First-principles data

Task: estimate the rev-vdW-DF2 result for Al(C2H5)3 on Al/Cu-terminated θ-CuAl2(101) (remark: some starts fell apart, so it may be short-lived).
Answer: shortest bond from adsorbate Al to surface Cu 2.43 Å, shortest bond from adsorbate Al to surface Al 2.92 Å, shortest bond from adsorbate C to surface Al 2.08 Å, longest Al-C bond length within the adsorbate 2.52 Å and longest C-C bond length within the adsorbate 1.54 Å